MS2 gives Mo2WAl (P4/mmm) a near-Fermi-level density of states (DOS, window half-width ≈ 0.2 eV) of 0.894 states/eV per atom and a mean carrier speed at the Fermi energy of 3.323 10⁵ m/s.